First-principles data

| Compound | Symmetry | System | Theory | Remark | Result |
|---|---|---|---|---|---|
| the gas-phase ion-pair formation e⁻ + ScCl2Br → ScCl2⁺ + Br⁻ + e⁻ | - | - | r2SCAN-D4//ωB97X-D3(BJ) | not checked against measurements | 0 K thermochemical threshold energy 8.25 eV |
| amorphous Al2O3 with 7.2×10¹⁴ OH/cm² | - | reaction Mo(cht)(CO)3 → Mo(cht)(CO)2* + CO (Mo(cht)(CO)3 = tricarbonyl(cycloheptatriene)molybdenum) at a full inhibitor layer of ethanol (bound by EtOH + OH* → C2H5O* + H2O; 5.4 per nm²), less one molecule per cell,, 1.11 nm² supercell | HSE06-D3(BJ)//r2SCAN+rVV10 | not checked against measurements; a spectator ligand has slipped on or left its metal; one patch of a glass that a learned potential made; the separated products may be too high; the slab has a lower form | ΔE_rxn (separated reactants → separated products) 1.43 eV |
| wz-Al0.75Sc0.25N with a cation-site La concentration of 16.7% | - | (0001) film, equibiaxial strain -1%, one SQS realization (Al28Sc12La8N48), lowest unconstrained path found for polarization switching in 48 f.u. | r2SCAN+rVV10 | the saddle is unconfirmed | transition-state cell volume normalized per cation site 25.78 Å^3; (c/a)_TS 1.612; calculated band-gap energy (at the transition state) 2.18 eV |
| CF2 adsorbed on bare Mo(110) | - | coverage 0.89 per nm², reacted: split into CF (on Mo) and F (on Mo), 1 C-F bond opened | rev-vdW-DF2 | the same calculation in r2SCAN+rVV10 missed its lab check; other products may be lower | reactive adsorption energy relative to the gas-phase molecule (negative = exothermic) -4.87 eV |
| clean β-Si3N4(0001) surface | - | O atom (in O2; bonded to O, and to Si of the surface) of reacted O3 (split into O (on Si) and O2 (on N and Si)), areal coverage of 0.67 per square nanometer | r2SCAN+rVV10 | the surface is metastable, as it has a lower form; other products may be lower | d(O–O) 1.57 Å; O–Si(surf) bond length 1.67 Å; z coordinate relative to the highest non-hydrogen atom of the slab without adsorbate 0.9 Å |
| a free-standing (111) film of 5 cation layers cut from polar orthorhombic (Pca21) ZrO2 | - | polar axis c, with 4 × (O added as a peroxide) on each face per 46 Å² cell | one-shot HSE06 on r2SCAN+rVV10 orbitals and geometries | not checked against measurements | parent-crystal ΔE vs. bulk monoclinic (P21/c) 62.4 meV per cation; ionization energy shift with respect to the bare film (referenced to the bulk band edge, average of both faces) 0.52 eV |
| hexafluoroacetylacetone (enol) adsorbed on fluorinated monoclinic HfO2(001), with 7.6 bridging F per nm² | - | adsorbed without dissociation, 0.95/nm² | HSE06-D3//r2SCAN+rVV10 | not checked against measurements; one of several forms of this termination; the surface is metastable, as it has a lower form; at best metastable, as a reacted form is lower in r2SCAN+rVV10 | adsorption energy E_ads (negative = exothermic) -1.14 eV |
| ordered Hf0.5Zr0.5O2 | Pc | oxygen–hafnium divacancy (V_O–V_Hf), polar orthorhombic phase, Hf and Zr in alternate (001) planes, charge -1, spin 1/2, on the O site with 2 Hf and 1 Zr at a mean 2.11 Å, about C1 symmetry, nucleus: O with 1 Hf at 2.09 Å and 2 Zr at 2.10 to 2.12 Å, 2.72 Å from the atom with the most spin | r2SCAN on HSE06 geometries | this charge is never the stable one | ¹⁷O quadrupole coupling constant 1.28 MHz; atomic spin population (Voronoi partitioning) 0.022 electrons |
| vitreous SiO2 | - | one H2O molecule, deepest energy well in a single cell, centered 2.82 Å from the closest atom of the undisturbed matrix, with a closest contact of 2.39 Å between H and O | PBE0-D3(BJ) on r2SCAN+rVV10 geometries | not checked against measurements; a learned potential made the glass | incorporation energy relative to the isolated gas species (negative if bound) -0.45 eV |
| cleavage of the Ge–O bond by HCl in water for the GeCl(OH)2-OGeH3 cluster model of GeO2 | - | with 3 extra water molecules treated explicitly, 1 mol L⁻¹ preassembled etchant, via an associative pathway | LC-ωPBE-D3(BJ)/SMD//B3LYP-D4 | this method missed its lab check | Gibbs free energy of the reactant complex relative to the separated reactants at 25 °C 12.6 kJ/mol; G_rel of the 1st TS (forming Ge–Cl bond, 25 °C, zero at separated reactants) 37.9 kJ/mol; ΔG of the first intermediate (adduct) vs. separated reactants at 25 °C 27.8 kJ/mol; Gibbs energy ΔG of the 2nd intermediate (addition complex) relative to the infinitely separated reactants at 25 °C 18.1 kJ/mol; free energy of the third transition state (Ge-O bond breaking) with respect to the isolated reactants at 25 °C 35.4 kJ/mol; Gibbs free energy change from the separated reactants to the product complex at 25 °C 16.6 kJ/mol |
| amorphous In-Ga-Zn-O (In:Ga:Zn = 3:1:2) | - | In atom (neighbours O at 2.13, 2.13, 2.20 and 2.33 Å; nearest metal Zn at 3.07 Å; 2.05 Å from the defect) with the most spin in its sphere at an O vacancy (charge +1; the missing O was bonded to 3 In; nearest metals In at 2.1 Å, In at 2.3 Å, In at 3.0 Å, Zn at 3.4 Å and Zn at 3.4 Å) | HSE06 on r2SCAN geometries | not checked against measurements; a learned potential made the glass; it may ionize in a larger cell; this method's Ga and In couplings were 30 to 70% too small in two measured radicals; the isotropic part lacks core polarization; this form is never the stable one in HSE06 | ¹¹⁵In hyperfine tensor average (A_xx + A_yy + A_zz)/3 4644 MHz; principal value of A(¹¹⁵In) with the smallest magnitude 4558 MHz; intermediate-magnitude principal value of the ¹¹⁵In hyperfine tensor 4562 MHz; ¹¹⁵In hyperfine coupling tensor principal component (largest in magnitude) 4810 MHz |
| Rh on Mo's site in free-standing monolayer 2H-MoTe2 | - | - | HSE | such sites, shapes and spins missed their lab check | net magnetic moment from spin at q = +2 1 μ_B; shortest Rh–Te bond length, charge state +2 2.59 Å; Rh Bader charge, charge state +2 -0.37 e; shortest Rh–Te bond length, charge state +1 2.63 Å; Rh Bader charge, charge state +1 -0.34 e; shortest Rh–Te bond length, charge state 0 2.59 Å |